Calculated properties

| Formula | Space group | Case | Functional | Result |
|---|---|---|---|---|
| LaScBiAlO6 | No. 146 | - | LDA (VWN) | theoretical lowest direct band-gap energy E_dir 2.561 eV |
| Co2NiSi6 | No. 139 | +2% biaxial strain in the (100) plane | GFN1-xTB (tight binding) | mean atomic volume 14.2 A^3/atom |